Computed values

At the PET-OMat-S (machine-learned potential) level, monoclinic Zn3MgS2Te2 (C2) (-1.6% [100] uniaxial strain) shows an energy relative to the unstrained cell of 0.998 meV/atom and a uniaxial stress, positive in tension of -0.786 GPa. According to PBEsol, monoclinic BeCsBrCl2 (Cc) (-1.2% [100] uniaxial strain) has an energy relative to the unstrained cell of 0.244 meV/atom and a uniaxial stress, positive in tension of -0.213 GPa. At the SevenNet-0+D3(BJ) (machine-learned potential) level, rhombohedral ZnGaScO4 (R3m) (+1.5% equibiaxial strain in (0001), other strain components zero) shows an energy relative to the unstrained cell of 5.873 meV/atom and a mean in-plane stress, positive in tension of 5.292 GPa. At the r2SCAN level, tetragonal SnBe2SiP4 (I-4) ((001) in-plane biaxial strain of +2%) shows an energy relative to the unstrained cell of 7.239 meV/atom and a mean in-plane stress, positive in tension of 3.087 GPa. At the PBEsol level, tetragonal Zn4MgO5 (I4/mmm) ((100) in-plane biaxial strain of +0.75%) shows an energy relative to the unstrained cell of 0.968 meV/atom and a mean in-plane stress, positive in tension of 2.353 GPa. According to PET-OMat-S (machine-learned potential), rhombohedral InAu3Sc4 (R-3m) ((10-10) in-plane biaxial strain of +2%) has an energy relative to the unstrained cell of 6.651 meV/atom and a mean in-plane stress, positive in tension of 2.554 GPa. At the r2SCAN level, tetragonal Mg3BN3 (P4/mmm) ((001) in-plane biaxial strain of -2%) shows an energy relative to the unstrained cell of 8.815 meV/atom and a mean in-plane stress, positive in tension of -6.669 GPa. According to rVV10, alpha-PbO ((110) in-plane biaxial strain of +1.5%) has an energy relative to the unstrained cell of 2.476 meV/atom and a mean in-plane stress, positive in tension of 1.233 GPa. At the PET-OMAD-S (machine-learned potential) level, tetragonal BaTeSe2 (P4mm) (+2% equibiaxial strain in (001), other strain components zero) shows an energy relative to the unstrained cell of 8.962 meV/atom and a mean in-plane stress, positive in tension of 2.228 GPa. According to PBEsol, ZnSe (+3% [110] uniaxial strain) has an energy relative to the unstrained cell of 4.259 meV/atom and a uniaxial stress, positive in tension of 2.237 GPa. According to rev-vdW-DF2, rhombohedral AlInS3 (R3m) ((0001) in-plane biaxial strain of +1.5%) has an energy relative to the unstrained cell of 3.763 meV/atom and a mean in-plane stress, positive in tension of 1.847 GPa. At the PBEsol level, trigonal Al5InAs3P3 (P3m1) (-3% equibiaxial strain in (0001), other strain components zero) shows an energy relative to the unstrained cell of 24.82 meV/atom and a mean in-plane stress, positive in tension of -6.293 GPa. According to r2SCAN, orthorhombic Pb2CdS3 (Immm) ((001) in-plane biaxial strain of +0.8%) has an energy relative to the unstrained cell of 1.091 meV/atom and a mean in-plane stress, positive in tension of 0.876 GPa. According to r2SCAN, monoclinic NbBiBa2O6 (C2/m) (-0.8% [001] uniaxial strain) has an energy relative to the unstrained cell of 0.525 meV/atom and a uniaxial stress, positive in tension of -1.318 GPa. At the SevenNet-0 (machine-learned potential) level, K2Ag2ThS4 (C2/m) (+0.8% uniaxial strain along [100]) shows an energy relative to the unstrained cell of 0.262 meV/atom and a uniaxial stress, positive in tension of 0.408 GPa. According to PBEsol, monoclinic In2ScGaN4 (Cm) ((100) in-plane biaxial strain of +2%) has an energy relative to the unstrained cell of 11.44 meV/atom and a mean in-plane stress, positive in tension of 7.703 GPa. At the LDA level, tetragonal SnSiO4 (I-4) (uniaxial ε_[100] = -3.6%, ε⊥ = 0) shows an energy relative to the unstrained cell of 2.901 meV/atom and a uniaxial stress, positive in tension of -1.608 GPa. According to r²SCAN+D3(BJ)-ATM, orthorhombic Be2PN3 (Cmc21) (+0.75% [001] uniaxial strain) has an energy relative to the unstrained cell of 0.781 meV/atom and a uniaxial stress, positive in tension of 4.286 GPa. According to r2SCAN, beta-Mg2Si (+3% equibiaxial strain in (110), other strain components zero) has an energy relative to the unstrained cell of 16.58 meV/atom and a mean in-plane stress, positive in tension of 3.897 GPa. At the PET-OMat-S (machine-learned potential) level, tetragonal Mn4Mg4Si3Ge (I4mm) (uniaxial ε_[110] = +1.5%, ε⊥ = 0) (remark: not the ground state) shows an energy relative to the unstrained cell of 1.488 meV/atom and a uniaxial stress, positive in tension of 2.035 GPa. According to r²SCAN+SOC, orthorhombic Al2In2NP3 (Pmm2) (-3% [010] uniaxial strain) has an energy relative to the unstrained cell of 8.236 meV/atom and a uniaxial stress, positive in tension of -4.473 GPa. According to PBEsol, hexagonal MgCN2 (P63/mmc) ([1-100]–[11-20] shear strain: +2.25%) has an energy relative to the unstrained cell of 0.878 meV/atom and a shear stress of 1.153 GPa. At the r²SCAN-L level, Zn2SSe (I-42d) (-0.5% biaxial strain in the (110) plane) shows an energy relative to the unstrained cell of 0.519 meV/atom and a mean in-plane stress, positive in tension of -0.631 GPa. According to PET-OMAD-S (machine-learned potential), tetragonal AlGa2BN4 (P-42m) ((001) in-plane biaxial strain of +0.75%) has an energy relative to the unstrained cell of 1.169 meV/atom and a mean in-plane stress, positive in tension of 2.581 GPa. According to optB88-vdW, trigonal HgTe (P3221) ((11-20) in-plane biaxial strain of +1%) has an energy relative to the unstrained cell of 0.921 meV/atom and a mean in-plane stress, positive in tension of 0.456 GPa. At the PBEsol level, triclinic KCsSb2SSe3 (P1) ((001) in-plane biaxial strain of -1.5%) shows an energy relative to the unstrained cell of 0.944 meV/atom and a mean in-plane stress, positive in tension of -0.286 GPa. According to r2SCAN, orthorhombic Al2Ru (Fddd) ((100) in-plane biaxial strain of -0.5%) has an energy relative to the unstrained cell of 0.902 meV/atom and a mean in-plane stress, positive in tension of -2.122 GPa. According to r2SCAN, tetragonal InSc3N4 (P4/mmm) (+1.5% [001] uniaxial strain) has an energy relative to the unstrained cell of 2.153 meV/atom and a uniaxial stress, positive in tension of 4.075 GPa. At the r2SCAN level, Ca3MgO4 (Cmmm) (+1.6% uniaxial strain along [001], other dimensions held) shows an energy relative to the unstrained cell of 2.275 meV/atom and a uniaxial stress, positive in tension of 3.524 GPa. According to vdW-DF2, monoclinic TiZrSe4 (P2/m) ((100) in-plane biaxial strain of +1.5%) has an energy relative to the unstrained cell of 4.451 meV/atom and a mean in-plane stress, positive in tension of 1.668 GPa. According to PBEsol, PNO (I212121) (+2% biaxial strain in the (010) plane, other dimensions held) has an energy relative to the unstrained cell of 4.798 meV/atom and a mean in-plane stress, positive in tension of 3.379 GPa. At the PET-OMat-S+D3(BJ) (machine-learned potential) level, diamond (C) ((110) in-plane biaxial strain of +1.5%) shows an energy relative to the unstrained cell of 9.273 meV/atom and a mean in-plane stress, positive in tension of 17.09 GPa.